Simulation summary

r²SCAN gives AgMg7 in Fm-3m (remark: metallic, and in good metals electrons carry most of the heat) a Pugh ratio (K/G) of 4.46, a longitudinal acoustic velocity of 4.57 km/s, a transverse wave speed cT of 1.90 km/s, a mean sound velocity vm of 2.15 km/s, a Debye temperature of 231 K and a minimum lattice thermal conductivity κ_min of 0.61 W m⁻¹ K⁻¹.

r²SCAN gives Ag5SrY4 in P4/mmm (remark: metallic, and in good metals electrons carry most of the heat) a Pugh ratio (K/G) of 2.37, a longitudinal acoustic velocity of 3.80 km/s, a transverse wave speed cT of 1.98 km/s, a mean sound velocity vm of 2.21 km/s, a Debye temperature of 226 K and a minimum lattice thermal conductivity κ_min of 0.51 W m⁻¹ K⁻¹.

r²SCAN predicts that AgPt6Sn in P4/mmm (remark: metallic, and in good metals electrons carry most of the heat) has a Pugh ratio (K/G) of 4.56, a longitudinal acoustic velocity of 3.96 km/s, a transverse wave speed cT of 1.63 km/s, a mean sound velocity vm of 1.85 km/s, a Debye temperature of 218 K and a minimum lattice thermal conductivity κ_min of 0.63 W m⁻¹ K⁻¹.

r²SCAN gives La2Zn4Al3Sn in P-4m2 (remark: metallic, and in good metals electrons carry most of the heat) a Pugh ratio (K/G) of 1.89, a longitudinal acoustic velocity of 4.61 km/s, a transverse wave speed cT of 2.57 km/s, a mean sound velocity vm of 2.86 km/s, a Debye temperature of 310 K and a minimum lattice thermal conductivity κ_min of 0.72 W m⁻¹ K⁻¹.

r²SCAN gives Al4CrPt2 in R-3m (remark: metallic, and in good metals electrons carry most of the heat) a Pugh ratio (K/G) of 1.75, a longitudinal acoustic velocity of 5.70 km/s, a transverse wave speed cT of 3.24 km/s, a mean sound velocity vm of 3.60 km/s, a Debye temperature of 432 K and a minimum lattice thermal conductivity κ_min of 1.1 W m⁻¹ K⁻¹.

r²SCAN gives NiPtZnZr in I-4m2 (remark: metallic, and in good metals electrons carry most of the heat) a Pugh ratio (K/G) of 3.91, a longitudinal acoustic velocity of 4.46 km/s, a transverse wave speed cT of 1.95 km/s, a mean sound velocity vm of 2.20 km/s, a Debye temperature of 265 K and a minimum lattice thermal conductivity κ_min of 0.76 W m⁻¹ K⁻¹.

r²SCAN gives Au4InMg2Y in R-3m (remark: metallic, and in good metals electrons carry most of the heat) a Pugh ratio (K/G) of 2.86, a longitudinal acoustic velocity of 3.34 km/s, a transverse wave speed cT of 1.63 km/s, a mean sound velocity vm of 1.83 km/s, a Debye temperature of 201 K and a minimum lattice thermal conductivity κ_min of 0.50 W m⁻¹ K⁻¹.

r2SCAN+rVV10 gives Cl6Hg3S2Zr in P21/c a Pugh ratio (K/G) of 2.21, a longitudinal acoustic velocity of 2.83 km/s, a transverse wave speed cT of 1.50 km/s, a mean sound velocity vm of 1.68 km/s, a Debye temperature of 169 K and a minimum lattice thermal conductivity κ_min of 0.37 W m⁻¹ K⁻¹.

r²SCAN predicts that CuInNd in P-62m (remark: metallic, and in good metals electrons carry most of the heat) has a Pugh ratio (K/G) of 2.80, a longitudinal acoustic velocity of 3.72 km/s, a transverse wave speed cT of 1.83 km/s, a mean sound velocity vm of 2.05 km/s, a Debye temperature of 217 K and a minimum lattice thermal conductivity κ_min of 0.52 W m⁻¹ K⁻¹.

r²SCAN predicts that AgIn8Mg2 in P4/mmm (remark: metallic, and in good metals electrons carry most of the heat) has a Pugh ratio (K/G) of 6.52, a longitudinal acoustic velocity of 2.90 km/s, a transverse wave speed cT of 1.03 km/s, a mean sound velocity vm of 1.17 km/s, a Debye temperature of 121 K and a minimum lattice thermal conductivity κ_min of 0.33 W m⁻¹ K⁻¹.

r2SCAN+rVV10 predicts that C3H5N9O3 in P21 has a Pugh ratio (K/G) of 1.87, a longitudinal acoustic velocity of 4.39 km/s, a transverse wave speed cT of 2.46 km/s, a mean sound velocity vm of 2.73 km/s, a Debye temperature of 384 K and a minimum lattice thermal conductivity κ_min of 1.2 W m⁻¹ K⁻¹.

r2SCAN+U predicts that Ca2CrF6 in P21/c has a Pugh ratio (K/G) of 2.80, a longitudinal acoustic velocity of 4.54 km/s, a transverse wave speed cT of 2.23 km/s, a mean sound velocity vm of 2.51 km/s, a Debye temperature of 294 K and a minimum lattice thermal conductivity κ_min of 0.78 W m⁻¹ K⁻¹.